Calculated properties

With PBE+D3(BJ), we obtain for a neutral W interstitial in WMo3S3Se5 (P3m1) (36-atom cell, from the pure elements) (remark: doubtful: the cells may differ in a second way, such as a distortion that only some of them made, so their differences needn't come from the stated change) an E<sub>form</sub> of 4.1 eV.

With PBE, we obtain for a neutral Ge vacancy in A15 Nb<sub>3</sub>Ge (Pm-3n, cubic) (32-atom cell, Ge-rich) an E<sub>form</sub> of 4.4 eV.

Calculations on a neutral Ca vacancy (6-fold site) in Ca<sub>3</sub>BN<sub>3</sub> (P4/mmm, tetragonal) (28-atom cell, from the pure elements) with PBE yield an E<sub>form</sub> of 4.9 eV.

With LAK, we obtain for a neutral H interstitial in HfTaNbC3 (P3m1) (24-atom cell, from the pure elements) (remark: doubtful: it includes the strain energy of another functional's geometry) an E<sub>form</sub> of 1.7 eV.

With MACE-MPA-0 (machine-learned potential), we obtain for a neutral Hf vacancy in zinc blende HfC (F-43m, cubic) (32-atom cell, Hf-rich) an E<sub>form</sub> of 6.6 eV.

With PBE+D3(BJ), we obtain for a neutral Se vacancy in ZrSeTe (P3m1) (27-atom cell, from the pure elements) an E<sub>form</sub> of 3.5 eV.

Calculations on a neutral N vacancy (next to 4 Al) in GaAl<sub>2</sub>BN<sub>4</sub> (Pm, monoclinic) (32-atom cell, from the pure elements) with rev-vdW-DF2 yield an E<sub>form</sub> of 5.5 eV.

Calculations on a neutral H interstitial in W3MoS4Te4 (Pm) (24-atom cell, from the pure elements) with PET-OMat-S (machine-learned potential) (remark: doubtful: it includes the strain energy of another functional's geometry) yield an E<sub>form</sub> of 0.8 eV.

With PET-OMat-S+D3(BJ) (machine-learned potential), we obtain for neutral H in an interstitial position in ordered WS<sub>1.5</sub>Se<sub>0.5</sub> (P3m1, trigonal) (24-atom cell, from the pure elements) an E<sub>form</sub> of 0.6 eV.

With SevenNet-0 (machine-learned potential), we obtain for a neutral O vacancy in Ba<sub>2</sub>BiSbO<sub>4</sub>Cl<sub>2</sub> (Amm2, orthorhombic) (30-atom cell, from the pure elements) an E<sub>form</sub> of 4.1 eV.

With SevenNet-l3i5 (machine-learned potential), we obtain for neutral Li in an interstitial position in schafarzikite-type ZnSb<sub>2</sub>O<sub>4</sub> (28-atom cell, from the pure elements) an E<sub>form</sub> of -0.2 eV.

With r2SCAN, we obtain for a neutral P antisite on the As site in CrPAs (C2/m, monoclinic) (36-atom cell, from the pure elements) (remark: doubtful: it includes the strain energy of another functional's geometry) an E<sub>form</sub> of -0.4 eV.

With MACE-MPA-0 (machine-learned potential), we obtain for neutral C in an interstitial position in ordered Hf<sub>0.8</sub>Zr<sub>0.2</sub>N (R-3m, rhombohedral) (30-atom cell, from the pure elements) an E<sub>form</sub> of 3.9 eV.

Calculations on a neutral Te-on-Se antisite (next to 1 Al and 2 In) in a sheet of In2Al2Se3Te3 (20-atom cell, from the pure elements) with SevenNet-l3i5 (machine-learned potential) yield an E<sub>form</sub> of 0.6 eV.

Calculations on a neutral O interstitial in Ag3CuI4 (P-43m) (32-atom cell, from the pure elements) with r2SCAN (remark: doubtful: it includes the strain energy of another functional's geometry) yield an E<sub>form</sub> of 0.9 eV.

Calculations on a neutral O vacancy (site 5 of 5) in La5YO9 (R3) (30-atom cell, from the pure elements) with PBEsol yield an E<sub>form</sub> of 6.6 eV.